Task: estimate the PBEsol result for Ti substituting for Cr in Cr2Pd9Zn (P4/mmm) (1 in 8) (remark: not the ground state).
Answer: unit-cell edge length a 3.840 Å, unit-cell parameter c 11.54 Å, average bond length at the dopant site (12 nearest neighbors) 2.711 Å and change in cell volume per atom 0.301 %

Task: estimate the r2SCAN result for Pt₃Co₅Ge₄ (Pm).
Answer: average distance between Co and its 13 nearest neighbours 2.690 Å and average distance between Pt and its 13 nearest neighbours 2.737 Å